Crystal; Space group; Case; Theory; Remark; Result
YScInN₃; Imm2, No. 44; carbon substituting for nitrogen (site 2 of 3), 1 in 15; DFT (PBEsol); -; "cell parameter a 3.324 Å; b-axis lattice constant 4.719 Å; lattice parameter c 9.811 Å; mean dopant–neighbour distance over the 6 closest atoms 2.348 Å; relative variation of the volume per atom 0.821 %"
CaCoPdGe₂ (100); I4̄m2, No. 119; 6.1 Å film; DFT (PBEsol); -; surface energy per unit area 1.33 J m⁻²
Tl₂PbZrS₄; C2/c, No. 15; neutral hydrogen in an interstitial position, 32-atom cell; DFT (PBEsol); doubtful; "net μ_spin per cell 0.184 μB; largest single-site spin moment (m_max) 0.033 μB"
Hg₂Zn₂S₃Te; Pm, No. 6; antimony substituting for sulfur (site 3 of 6), 1 in 12; HSE06 hybrid DFT; doubtful; energy of substitution 1.74 eV
Ga7AlSe6S2; P3m1; neutral Se vacancy (site 6 of 6), 48-atom cell, from the pure elements; HSE06+D3(BJ); doubtful: it includes the strain energy of another functional's geometry; defect formation enthalpy ΔHf 3.32 eV
ThCr2Si2-type SrCo₂Si₂; -; neutral silicon-on-cobalt antisite, 25-atom cell, from the pure elements; DFT (PBEsol); -; defect formation enthalpy ΔHf 1.20 eV
HfNb₁₁; Cmmm, No. 65; -; HSE12s; -; theoretical Eg 0.00 eV
Sr5Ca2; C2/c; (001) surface, 5.3 Å film; WC; -; theoretical Eg 0.00 eV
Sr2GaSbP; P21/m; (010) surface, 4.4 Å film; DFT (PBEsol); -; electron affinity 3.39 eV
Y2CI2; R-3m; -; r2SCAN+rVV10; -; "theoretical largest Eg near the Fermi energy 0.785 eV; theoretical ε(lowest unoccupied) − ε(highest occupied) 0.785 eV"
BeZn₂Te₃; P3m1, No. 156; -; HSE06 hybrid DFT; -; theoretical Eg 2.68 eV
Sn3Ge2Si3; P3m1; neutral Si-on-Sn antisite (site 2 of 3), 32-atom cell, from the pure elements; HSE06 hybrid DFT; doubtful: it includes the strain energy of another functional's geometry; defect formation enthalpy ΔHf -0.04 eV